Calculated properties

interstitial C near SiO2 on the (0001) and (000-1) faces of 4H-SiC, 0.9 Å into the amorphous SiO2 from interface 2, the C face, (000-1), of 4H-SiC against SiO2, bonded to 2 O + 1 Si at charge +1, bonded to 2 O + 2 Si at charge -2 by HSE (remark: one site in one model; one charge is only metastable; includes a wider rearrangement of the stack; the defect moves or rebonds away from this site; this method missed its lab check) -> transition level above valence band of 4H-SiC (+1/0) -0.32 eV, transition level below conduction band of 4H-SiC (+1/0) 3.45 eV, transition level above valence band of amorphous SiO2 (+1/0) 1.99 eV, transition level below conduction band of amorphous SiO2 (+1/0) 5.48 eV